Calculated properties

Within PBEsol ΔSCF on r²SCAN+rVV10 geometries, a surface Ru atom (bonded to 6 Al and 4 Ru, and to C and O of the adsorbate; 0.1 Å above the adsorbate-free surface's top heavy atom; one of 2 alike) beside intact adsorbed Co(CO)3(NO) on bare RuAl(110) (coverage 1.00 per nm²) (remark: its lab check passed, but had no case like this; at best metastable, as a reacted form is lower) is found to have a ΔEB(Ru 3d5/2) relative to the substrate line of 0.18 eV.